Simulation summary

Ba₂CuSb₃ in Fmmm, #69 by r2SCAN+rVV10 → n(Ba 5p) per atom summed over filled states 6.0, Ba 5p-band center vs. E_F (occupied states) -13.83 eV, n(Cu 3d) per atom summed over filled states 9.8, Cu 3d-band center vs. E_F (occupied states) -3.09 eV, n(Sb 5s) per atom summed over filled states 1.8, Sb 5s-band center vs. E_F (occupied states) -9.27 eV
Th₂RuB₁₀ in Pbam, #55 by DFT (r2SCAN) → n(B 2p) per atom summed over filled states 2.4, B 2p-band center vs. E_F (occupied states) -5.24 eV
Ti2CoPd in P4/mmm by DFT (r2SCAN) → n(Ti 3d) per atom summed over filled states 2.9, Ti 3d-band center vs. E_F (occupied states) -2.27 eV, n(Co 3d) per atom summed over filled states 7.7, Co 3d-band center vs. E_F (occupied states) -2.88 eV, n(Pd 4d) per atom summed over filled states 9.2, Pd 4d-band center vs. E_F (occupied states) -4.13 eV
ScMg3Pt12 in P4/mmm by DFT (r2SCAN) → n(Sc 3d) per atom summed over filled states 1.9, Sc 3d-band center vs. E_F (occupied states) -3.10 eV, n(Pt 5d) per atom summed over filled states 9.0, Pt 5d-band center vs. E_F (occupied states) -3.33 eV
C₉H₇FeO₄ in P-1, #2 by r2SCAN+rVV10 → n(O 2p) per atom summed over filled states 4.4, DOS-weighted average of E − E_VBM over occupied O 2p states -5.40 eV
Pd₂AuGa₂ in P4/mbm, #127 by DFT (r2SCAN) → n(Pd 4d) per atom summed over filled states 9.3, Pd 4d-band center vs. E_F (occupied states) -3.49 eV, n(Au 5d) per atom summed over filled states 9.7, Au 5d-band center vs. E_F (occupied states) -4.59 eV, n(Ga 4s) per atom summed over filled states 1.1, Ga 4s-band center vs. E_F (occupied states) -7.48 eV
SmFe4P12 in Im-3 by DFT (r2SCAN) → n(Sm 5d) per atom summed over filled states 2.3, Sm 5d-band center vs. E_F (occupied states) -4.28 eV, n(Fe 3d) per atom summed over filled states 7.1, Fe 3d-band center vs. E_F (occupied states) -1.39 eV, n(P 3p) per atom summed over filled states 3.4, P 3p-band center vs. E_F (occupied states) -3.93 eV
Ba2InNbO6 in Fm-3m by DFT (r2SCAN) → n(Ba 5p) per atom summed over filled states 5.9, DOS-weighted average of E − E_VBM over occupied Ba 5p states -10.44 eV, n(In 5s) per atom summed over filled states 0.5, DOS-weighted average of E − E_VBM over occupied In 5s states -5.24 eV, n(In 5p) per atom summed over filled states 0.8, DOS-weighted average of E − E_VBM over occupied In 5p states -3.29 eV
NiRh5 in Pmmm by DFT (r2SCAN) → n(Ni 3d) per atom summed over filled states 8.7, Ni 3d-band center vs. E_F (occupied states) -2.19 eV, n(Rh 4d) per atom summed over filled states 8.2, Rh 4d-band center vs. E_F (occupied states) -3.13 eV
Y₆MgIn₅ in Cmmm, #65 by DFT (r2SCAN) → n(Y 4d) per atom summed over filled states 2.2, Y 4d-band center vs. E_F (occupied states) -1.84 eV, n(In 5s) per atom summed over filled states 1.2, In 5s-band center vs. E_F (occupied states) -5.90 eV, n(In 5p) per atom summed over filled states 2.3, In 5p-band center vs. E_F (occupied states) -2.12 eV
C₁₅H₁₅N₅O₂ in P-1, #2 by r2SCAN+rVV10 → n(C 2p) per atom summed over filled states 2.6, DOS-weighted average of E − E_VBM over occupied C 2p states -5.51 eV, n(H 1s) per atom summed over filled states 0.6, DOS-weighted average of E − E_VBM over occupied H 1s states -7.18 eV, n(O 2p) per atom summed over filled states 5.0, DOS-weighted average of E − E_VBM over occupied O 2p states -4.78 eV
PuPt in Cmcm, #63 by DFT (r2SCAN) → n(Pu 6d) per atom summed over filled states 2.2, Pu 6d-band center vs. E_F (occupied states) -3.01 eV, n(Pu 5f) per atom summed over filled states 5.3, Pu 5f-band center vs. E_F (occupied states) -0.95 eV, n(Pt 5d) per atom summed over filled states 8.9, Pt 5d-band center vs. E_F (occupied states) -3.57 eV